## tetragonal Al1 Ga2 N1 Sb2 in I-4m2, in the Ga2AlNAs2 lattice
GGA-PBE results
mean distance to the closest neighbouring atom: 2.259 Å
mean distance between the antimony site and the 4 closest atoms: 2.495 Å

## Al1 P1 Se2 Te2, two-dimensional crystal, in the AlVSe2Te2 lattice
GGA-PBEsol results
mean distance to the closest neighbouring atom: 2.543 Å
distance between the outermost atomic planes: 3.468 Å
mean distance between the phosphorus site and the 6 closest atoms: 2.601 Å

## příbramite (CuSbSe2) in Pnma, +3% biaxial strain in the (001) plane, other dimensions held
r²SCAN results
mean distance to the closest neighbouring atom: 2.481 Å
minimum distance from Cu to its nearest neighbors: 2.436 Å
maximum first-shell bond length around copper: 2.449 Å

## hexagonal Hf3 Sc1 in P63/mmc, [0001] axis strained by +1.6%, remaining dimensions unchanged
GGA-PBE results
mean distance to the closest neighbouring atom: 3.165 Å
minimum distance from Sc to its nearest neighbors: 3.169 Å
maximum first-shell bond length around scandium: 3.219 Å